First-principles data

1. HfO2, recoiling Hf atom, monoclinic baddeleyite structure, axes a < b < c, β = 99°, bonded to 7 O, 192-atom cell at 0 K: r2SCAN molecular dynamics (remark: this method missed its lab check in oxides; may be too low, as it leaves out directions in which no threshold was found) mean threshold displacement energy for a Frenkel pair, not necessarily of the struck atom, over 4 random directions 46.0 eV